DFT results

| Crystal | Symmetry | System | Method | Result | observed |
|---|---|---|---|---|---|
| orthorhombic PdPtSi2 | Pmn21 | - | DFT (PBE) | volume 15.3 Å3/atom | - |
| trigonal Al2C2Ta3Ti | P3m1 | germanium on the carbon site (Ge(C)) (next to 6 Ta), 1 out of 8 | WC | D(E) averaged from about 0.4 eV below to about 0.4 eV above EF 0.380 states/eV per atom | - |
| cubic KO6RbW2 | Fm-3m | - | PET-OMAD-S (machine-learned potential) | Debye temperature from elastic wave velocities 564.3 K | - |
| anatase TiO2 | I41/amd | (110) surface, 12.0 Å film | DFT (PBEsol) | ionization potential 6.80 eV | TiO2 (anatase, I41/amd): ionisation energy 7.3 eV (valence band maximum relative to vacuum) |